Calculated properties

crystal; system; theory; remark; length of the shortest oxygen–hafnium bond [Å]; length of the longest oxygen–hafnium bond [Å]; r(O_surf–Ge_ads) [Å]
hydroxylated (-111) surface of monoclinic HfO2 with 2.3 terminal and 2.3 bridging OH groups per nm²; "surface O atom (bonded to 3 Hf, and to Ge of the adsorbate; 1.0 Å below the adsorbate-free surface's top heavy atom) beside intact adsorbed GeCl4, surface coverage 0.76 nm⁻²"; r2SCAN+rVV10; at best metastable, as a reacted form is lower; 2.27; 2.50; 1.96